Computed values

| Crystal | Space group | System | Method | Remark | Defect formation energy [eV] |
|---|---|---|---|---|---|
| Sc₂InGaN₄ | Cmmm, no. 65 | point defect V_N[0] (next to 1 Ga, 1 In and 4 Sc), pure-element reservoirs, 32-atom supercell | PET-OMat-S (machine-learned potential) | - | 2.3 |
| arsenic trisulfide | - | point defect V_S[0] (site 1 of 6) in a sheet, S-rich limit, 20-atom supercell | vdW-DF-cx | doubtful: it includes the strain energy of another functional's geometry | 0.5 |
| TaMoS₃Se | P3m1, no. 156 | point defect Se_S[0] (site 2 of 3), pure-element reservoirs, 24-atom supercell | PET-OMAD-S (machine-learned potential) | doubtful: it includes the strain energy of another functional's geometry | 0.5 |
| ordered AlP₀.₂As₀.₈ | R3m, no. 160 | point defect P_As[0] (site 3 of 4), pure-element reservoirs, 40-atom supercell | LDA | doubtful: it includes the strain energy of another functional's geometry | -0.2 |